DFT results

compound & space group & case & method & hole mobility μh at room temperature along the second-highest-mobility axis (AMSET) [cm²/Vs] & polar optical phonon (POP) fraction of intrinsic hole scattering at room temperature [%] & inverse hole lifetime due to polar phonons in the impurity-free crystal at room temperature [per ps] & hole mobility at p = 10¹⁹ cm⁻³ and 300 K (AMSET) [cm²/Vs] & hole conductivity σp from AMSET (10¹⁹ holes/cm³, 300 K) [S/cm] & doping-optimised p-type AMSET power factor along the most favourable axis at room temperature [μW/(cm K²)] \\
\hline
Be3MgTe4 & Pmn2_1, orthorhombic & temperature: 300, carriers: holes, doping: 19 & DFT (r2SCAN) & 157 & 94 & 21.9 & 72 & 116 & 13.2 \\
GaAgSi2As2P2 & C2, monoclinic & temperature: 300, carriers: holes, doping: 19 & DFT (r2SCAN) & 203 & 85 & 12.6 & 89 & 143 & 74.6 \\